DFT results

NbNi2In(110) surface [#123], 8.9 Å thick
functional: PBEsol
electronic density of states near the Fermi level (within about 0.2 eV): 0.616 states/eV per atom